PBE0-D3(BJ)//ωB97X-D3(BJ) predicts that the gas-phase dissociative electron attachment e⁻ + TaCpCl4 → TaCl4⁻ + Cp (remark: not checked against measurements; a ground state's spin is unsure) has a thermochemical threshold energy at 0 K of 1.11 eV.

ωB97M-V/SMD//B3LYP-D4 with 12 explicit outer waters predicts that [Ge(OH)6]2- (solvent: water) (octahedral, S = 0) has a mean total intrinsic atomic orbital charge on the outer waters of -0.79 e.

RPBE ΔSCF on r²SCAN+rVV10 geometries gives a Mo atom (in ClMoO; bonded to O and Cl, and to 3 Mo of the surface) of reacted MoOCl4 (split into ClMoO (on Mo) and 3 × Cl (on Mo)) on adsorbate-free Mo(110) (0.89 nm⁻² coverage) (remark: its lab check passed, but had no case like this; other products may be lower; less sure for a transition metal in a compound) a core-level Mo 3d5/2 binding energy (from the Fermi level, calibrated to one measured line) of 227.49 eV and a core-level Mo 3d5/2 binding-energy shift (relative to the substrate's own line) of -0.41 eV.

r²SCAN+rVV10 gives Cl-adsorbed Ru(0001) (θ = 7.9 Cl/nm², initially adsorbate-free surface) (0.76 nm² surface cell) (remark: from a provisional projection) a mean ICOHP of the intact back bonds to Ru before the modification (surface Ru bonded to 1 Cl of the added atoms) of -1.57 eV and a mean ICOHP of the intact back bonds to Ru after the modification (surface Ru bonded to 1 Cl of the added atoms) of -1.51 eV.

binary-encounter-Bethe (BEB) theory on Hartree-Fock orbitals with an ωB97M-V threshold predicts that gaseous InMe2(SiH3) (name: dimethyl(silyl)indium) (remark: not checked against measurements) has a total electron-impact ionization cross section at 10 eV of 0.267 Å², a total electron-impact ionization cross section at 12 eV of 0.992 Å², a total electron-impact ionization cross section at 15 eV of 2.59 Å², a total electron-impact ionization cross section at 20 eV of 6.13 Å², a total electron-impact ionization cross section at 30 eV of 10.7 Å² and a total electron-impact ionization cross section at 50 eV of 14.2 Å².

B2GP-PLYP-D3(BJ)//ωB97X-D3(BJ) gives the gas-phase dissociative ionization e⁻ + Ru(cod)(CO)3 → Ru(CO)3⁺ + cod + 2 e⁻ (cod: 1,5-cyclooctadiene) (remark: not checked against measurements) a thermochemical threshold energy at 0 K of 10.53 eV.

r²SCAN gives interstitial hydrogen in amorphous indium gallium oxide (In:Ga = 1:2) (charge +1, H bonded to an O whose In neighbours lie at 2.13 and 2.17 Å, next O at 1.88 Å from the H) (remark: a learned potential made the glass; this method's wavenumbers just missed their lab check) a harmonic O-H stretch wavenumber of 3412 cm-1, a O-H bond length of 0.980 Å and a Bader charge of H of 0.59 e.

r²SCAN+rVV10 gives a wurtzite-phase Al0.67Sc0.33N(0001) layer between two molybdenum (110) contacts held at the same potential (8 cation planes thick, ordered alloy with zigzag chains of the rarer cation, bcc Mo strained to fit the film, abrupt single-domain model, with 1 N added for each outermost cation at its top interface, polarized away from the top interface) (remark: not checked against measurements; an electrode reconstructed) an out-of-plane electric field in the film (negative if it opposes the polarization) of -4.7 MV/cm.